First-principles data

[HSE06 ΔSCF on r2SCAN+rVV10 geometries] hydroxylated monoclinic ZrO2(-111), with 4.5 bridging OH per nm², Mo atom (bonded to O and 4 Cl, and to 2 O of the surface) of intact adsorbed MoOCl4, coverage 0.75 per nm² (remark: not checked against measurements; a bond of the surface opens; less sure, as electrons probably drifted into a level that the hole pulls down; less sure for a transition metal in a compound): core-level Mo 3d5/2 binding-energy shift (relative to Mo bonded to O and 4 Cl in gaseous MoOCl4) = -2.48 eV
[r2SCAN ΔSCF on r2SCAN+rVV10 geometries] Ni(111) (clean surface), Mo atom (in Cl4Mo; bonded to 4 Cl, and to 3 Ni of the surface) of the adsorbed product of the step MoCl5 → MoCl4* + Cl*, coverage 1.20 per nm² (remark: not checked against measurements; the product may have lower forms; about the mean of a spin-split line; less sure for a transition metal in a compound): core-level Mo 3d5/2 binding-energy shift (relative to Mo bonded to 6 C in gaseous hexacarbonylmolybdenum, after adding the adsorbate-free surface's work function) = -1.91 eV, initial-state part of the Mo 3d5/2 shift (relative to Mo bonded to 6 C in gaseous hexacarbonylmolybdenum, after adding the adsorbate-free surface's work function) = 1.00 eV, final-state (screening) part of the Mo 3d5/2 shift (relative to Mo bonded to 6 C in gaseous hexacarbonylmolybdenum, after adding the adsorbate-free surface's work function) = -2.91 eV